Simulation summary

[LDA] MoS8V2W (space group P-6m2, No. 187), -1.5% (0001) biaxial strain: electronic DOS in a window of about ±0.4 eV centered on the Fermi energy = 0.384 states/eV per atom, largest local spin magnetic moment μ_spin = 0.000 μ_B
[WC] AlN3Sc2 (space group Imm2, No. 44): orientationally averaged effective hole mass (harmonic average) = 1.913 mₑ
[PBE] Fe2MgTm2 (space group P4/mbm, No. 127): E_f = 0.0 eV/atom
[WC] lacunar spinel AlMo4S8 (space group F-43m, No. 216), at p = 4.5 GPa: electronic DOS in a window of about ±0.4 eV centered on the Fermi energy = 0.508 states/eV per atom
[r2SCAN] AsGa3O12P2 (space group C2, No. 5): unit cell dimension a = 8.637 Å, cell length b = 4.893 Å, c = 11.21 Å, theoretical density = 3.770 g cm⁻³, average distance from each atom to its closest neighbor = 1.624 Å, β angle of the conventional unit cell = 90.16 °
[MACE-MPA-0 (machine-learned potential)] YSc2Ga2N5 (space group R-3m): minimum optical phonon frequency ω_min at the Γ point (imaginary modes negative) = 71.28 cm-1
[PBEsol] GeHgNa2O4 (space group Pmm2, No. 25): average volume per atom = 12 Å³ per atom
[mBJ] O2SnZn (space group P4mm, No. 99): conduction-band effective mass = 0.58 mₑ
[rev-vdW-DF2] HfSSe (space group R3m, No. 160): calculated minimum vertical band gap = 1.047 eV
[r²SCAN+rVV10] SnTi2Zn (space group Pmmm, No. 47): average volume per atom = 17 Å³ per atom
[rev-vdW-DF2] HgGeNP (space group P-6m2): E_f = 1.2 eV/atom
[PBE] AgCo5Cu2 (space group Pm, No. 6), -0.8% (100) biaxial strain: average volume per atom = 12 Å³ per atom
[r2SCAN] H2NaRb (space group P4/mmm, No. 123): unit cell dimension a = 3.927 Å, c = 5.560 Å, theoretical density = 2.139 g cm⁻³, average distance from each atom to its closest neighbor = 2.777 Å
[PBE+D3(BJ)] PtSSe (space group C2/m, No. 12), +4.5% (010) biaxial strain: longest S–X distance (X = first-shell neighbor) = 2.438 Å, strain perpendicular to the (010) plane = -2.024 %
[PBEsol] LiNaNb2S6 (space group R32, No. 155): theoretical density = 3.415 g cm⁻³, average distance from each atom to its closest neighbor = 2.444 Å, unit cell dimension a = 6.521 Å, c = 16.16 Å, ⟨dNN⟩ (Na site, 3-fold coordination) = 2.698 Å
[MACE-MPA-0 (machine-learned potential)] GeSnS4 (space group I-4): E_f = -0.3 eV/atom
[vdW-DF-C09] InN2Y (space group P4/nmm, No. 129), +1.6% axial strain along [110] at fixed cross-section: calculated minimum vertical band gap = 0.710 eV
[vdW-DF-cx] NbS8VW2 (space group Pmm2, No. 25) (remark: doubtful): electronic DOS in a window of about ±0.4 eV centered on the Fermi energy = 0.444 states/eV per atom
[WC] NiAs-type aluminum monophosphide (space group P63/mmc, No. 194) (remark: doubtful: it includes the strain energy of another functional's geometry): energy relative to wurtzite = 183.0 meV/atom
[r²SCAN+D3(BJ)] AlF6LiZn (space group P312, No. 149): orientationally averaged effective hole mass (harmonic average) = 2.025 mₑ
[GFN1-xTB (tight binding)] GeSi9 (space group R3m, No. 160): bulk modulus = 83 GPa
[r²SCAN+SOC] As4Sn3 (space group P-43m, No. 215): bulk modulus = 43 GPa
[LDA] Al3Cu4Ru3 (space group Pm, No. 6), at p = 2.5 GPa: electronic DOS in a window of about ±0.2 eV centered on the Fermi energy = 0.492 states/eV per atom
[PET-OMat-S (machine-learned potential)] Co3Fe (space group C2/m): E_f = 0.0 eV/atom
[MACE-MPA-0 (machine-learned potential)] Fe3Pd5 (space group Pm, No. 6): bulk modulus = 152 GPa
[PBEsol] TiCoSi (space group Pnma), on the lattice of VCoSi: calculated Eg = 0.0 eV
[r2SCAN] CdPbSeTe (space group Pmm2, No. 25): minimum optical phonon frequency ω_min at the Γ point (imaginary modes negative) = 24.70 cm-1
[optB88-vdW] B2CaO6Sn (space group R-3, No. 148), at p = 3 GPa: conduction-band effective mass = 0.74 mₑ
[PET-OMat-S (machine-learned potential)] TiCoNiSi3 (space group R3m) (remark: without LO-TO splitting): highest optical phonon frequency at Γ = 339 cm-1
[HSE06@PBE] SnSi2O6 (space group C2): calculated Eg = 5.1 eV
[PET-OMat-S (machine-learned potential)] hcp copper (remark: without LO-TO splitting): highest optical phonon frequency at Γ = 245 cm-1
[PBEsol] NbSSe, isolated sheet: average distance from each atom to its closest neighbor = 2.500 Å, geometric thickness (center to center of the outermost atoms) = 3.221 Å, unit cell dimension a = 3.362 Å, ⟨dNN⟩ (Nb site, 6-fold coordination) = 2.524 Å